Computed values

* disodium cyanamide(010) slab (space group C2/m, No. 12), slab thickness = 14.8 Å: r2SCAN CBM depth below vacuum 1.06 eV